Calculated properties

- Ir<sub>4</sub>CoY (space group Cmmm): PBEsol (remark: doubtful: the cell and its end members may not have kept one structure) E<sub>mix</sub> (ref. YCo<sub>5</sub> and YIr<sub>5</sub>, both P6/mmm) -48.73 meV atom⁻¹